Calculated properties

[SevenNet-0 (machine-learned potential)] Sn2CdPbSe4 in I4/mmm, No. 139: lowest zone-center optical phonon frequency (negative if imaginary) = -56.93 cm⁻¹
[DFT (LDA)] Al2B6N5P3 in P3m1, No. 156 (remark: doubtful: the gap is so narrow that the bands may be inverted): me* = 0.67 mₑ
[DFT-HSE06] AlCo2Zr in Pm-3m, No. 221: density of states within about 0.4 eV of the Fermi energy = 0.387 states/eV per atom, near-EF spin polarization = 5.82 %, largest atomic spin magnetic moment = 1.331 μB
[DFT-HSE06] Ta2Se3 in P2_1/m, No. 11: computed bandgap energy = 0.00 eV
[PBEsol+DMFT] CoSn2 in I4/mcm, -2.25% uniaxial strain along [001]: largest screened d-shell local moment in the paramagnetic phase = 0.166 μB, max. instantaneous d moment = 1.392 μB, quasiparticle mass enhancement = 1.350
[MS-PBEl] Al2CuNi3 in P3m1, No. 156, +1.2% (11-20) biaxial strain: density of states within about 0.2 eV of the Fermi energy = 0.720 states/eV per atom
[DFT-PBEsol] RbAlS2 in Ama2: optical extinction coefficient at a wavelength of 193 nm = 1.411
[mBJ+SOC] aluminum selenide in I4_1md, No. 109: directional harmonic mean hole mass ⟨1/mh*⟩⁻¹ = 0.799 mₑ
[DFT-r2SCAN] CoCaF5 in C2/m, No. 12: net magnetization = 0.00 μ_B/atom
[DFT-r2SCAN] Pt5Cr in P4/mmm, No. 123: net magnetization = 0.39 μ_B/atom
[vdW-DF-cx] PbZn4Au5 in P4/mmm, No. 123: density of states within about 0.2 eV of the Fermi energy = 0.268 states/eV per atom
[r2SCAN+D3(BJ)] Sr2Al2Te5 in P-3m1, on the lattice of Ca2Al2Te5: directional harmonic mean hole mass ⟨1/mh*⟩⁻¹ = 0.512 mₑ